Calculated properties

At the HSE06 level, As on N's site next to Ca on Ga's site in wurtzite GaN (space group P63mc) (charge +2, spin 1/2, about C1 symmetry, nucleus: N with 3 Ga at 1.89 to 1.94 Å and 1 Ca at 2.17 Å, 3.13 Å from the atom with the most spin) shows a p contribution to the site's PAW-sphere spin magnetisation of 0.057 electrons.